Computed values

| Formula | Symmetry | Functional | Result |
|---|---|---|---|
| Cs4K3BaCl8 | R-3m | r²SCAN+rVV10 | L* (CIELAB colour) 19; a* -1; b* (CIELAB color) -7; chroma in the CIE L*a*b* colour space 7 |
| Y2NiRuAl | Imm2 | DFT (r2SCAN) | unscreened intraband plasma energy 3.36 eV; unscreened plasma energy (minimum over polarisation directions) 2.43 eV; lowest plasmon energy ħω_pl 13.66 eV; solar-weighted absorptance of an optically thick sample 42 %; VLT (10 nm film) 22 %; bandwidth of hyperbolic dispersion 0.00 eV |
| In$_2$LaS$_4$ | Cmcm, no. 63 | DFT (r2SCAN) | magnitude of C$_Q$(In) 161 MHz; highest ν$_{NQR}$(In) 26.8 MHz |
| ScPt5Zn4 | P4/mmm | DFT (r2SCAN) | mean atomic volume 14.7 Å^3/atom |
| RhLiO$_2$ | Fd-3m, no. 227 | DFT (r2SCAN) | ΔH$_f$ -1.42 eV atom⁻¹ |
| cotunnite-type SnCl$_2$ | Pnma, no. 62 | r²SCAN+rVV10 | elastic modulus c$_{11}$ 33.9 GPa; elastic modulus c$_{12}$ 23.8 GPa; elastic modulus c$_{13}$ 6.7 GPa; elastic modulus c$_{22}$ 44.0 GPa; elastic modulus c$_{23}$ 18.1 GPa; elastic modulus c$_{33}$ 29.4 GPa |
| Fe$_2$MgSc$_3$ | P4/mmm, no. 123 | DFT (r2SCAN) | elastic modulus c$_{11}$ 126 GPa; elastic modulus c$_{12}$ 49.8 GPa; elastic modulus c$_{13}$ 39.7 GPa; elastic modulus c$_{33}$ 90.5 GPa; elastic modulus c$_{44}$ 44.2 GPa; elastic modulus c$_{66}$ 49.6 GPa |
| Cu$_4$Zr$_3$Si$_4$ | Immm, no. 71 | DFT (r2SCAN) | g(E$_F$) 0.44 per eV per atom |
| GaCo$_4$Hf | F-43m, no. 216 | DFT (r2SCAN) | number of electrons in occupied 4p states per Ga atom 2.7; Ga 4p-band center vs. E$_F$ (occupied states) -3.82 eV |
| InGdI$_6$ | C2, no. 5 | r²SCAN+rVV10 shifted to the HSE06 gap | refractive index extrapolated to infinite wavelength 2.21; electronic dielectric constant 4.89; n at 589 nm 2.39; long-wavelength Δn 0.049; optical anisotropy Δn (589 nm) 0.092; absorption threshold for vertical transitions at α = 1 μm⁻¹ 2.54 eV |
| Al$_3$Fe | Cmcm, no. 63 | DFT (r2SCAN) | wavelength of the dip in reflectivity 690 nm; reflectance at the local minimum of the reflection spectrum 40 % |
| ZrLa$_2$CaO$_6$ | R-3, no. 148 | DFT (r2SCAN) | electron effective mass m$_n$* (density of states) 17 m₀; N$_c$ at 300 K 1.8e+21 cm^-3; energy offset of the second conduction band from the first 0.20 eV; m$_h$* 2.1 m₀; hole density-of-states effective mass 5.1 m₀; effective valence band density of states (300 K) 2.9e+20 cm^-3 |